DFT results

| crystal | symmetry | theory | result |
|---|---|---|---|
| AgCuSe4 | P2/c | r2SCAN | absorptive part of the interband relative permittivity at 3 eV 11; absorptive part of the interband relative permittivity at 5 eV 5.6 |
| Na3V(SO4)3 | P-1 | r2SCAN+U | elastic stiffness C45 -2.2 GPa; elastic stiffness C46 0.1 GPa; elastic stiffness C56 -0.5 GPa |
| AgAu2 | P-3m1 | r2SCAN | optical absorption per unit volume of a small spherical particle in water between 400 and 700 nm 36 μm²/μm³; optical absorption per unit volume of a small spherical particle in water between 700 and 1350 nm 0.88 μm²/μm³ |
| Fr2NaIrF6 | Fm-3m | r2SCAN shifted to the HSE06 gap | refractive index extrapolated to infinite wavelength 1.62; clamped-ion dielectric permittivity ε(∞) 2.63; index of refraction at 589 nm 1.63; Abbe no. 75; photon energy at which the direct absorption coefficient reaches 1 μm⁻¹ 4.85 eV; calculated absorption threshold measured from the band-gap energy 0.43 eV |
| NaCoRhF6 | P312 | r2SCAN+U | ⟨q_Bader⟩(Na) 0.92 e; ⟨q_Bader⟩(Co) 1.55 e; ⟨q_Bader⟩(Rh) 1.66 e; ⟨q_Bader⟩(F) -0.69 e |
| PaHCl6 | P-1 | r2SCAN+rVV10 | electron DOS effective mass 42 m_0; effective density of states for electrons at T = 300 K 6.9e+21 per cm³; splitting between the lowest and second-lowest conduction bands 0.11 eV; hole effective mass 3.9 m_0; hole DOS mass mdh 7.2 m_0; effective valence band density of states (300 K) 4.8e+20 per cm³ |
| Hf3Pd2CuZn3 | P-62m | r2SCAN | Hf 5d electron count per atom (filled states) 3.2; occupied Hf 5d band centre relative to EF -2.44 eV; Pd 4d electron count per atom (filled states) 9.2; occupied Pd 4d band centre relative to EF -4.26 eV; Cu 3d electron count per atom (filled states) 9.7; occupied Cu 3d band centre relative to EF -3.36 eV |
| CaMgPt2Ge2 | P-3m1 | r2SCAN | absorptive part of the interband relative permittivity at 3 eV 11; absorptive part of the interband relative permittivity at 5 eV 6.7 |